{"compound": "HfSi5N8", "space_group": "R-3m", "method": "PBEsol", "Debye temperature from elastic constants [K]": 917.8}